DFT results

Formula  Symmetry  Functional  Cell volume per atom [A^3/atom]
CsNaH₂O₂  Pm  r²SCAN+D3(BJ)  17.9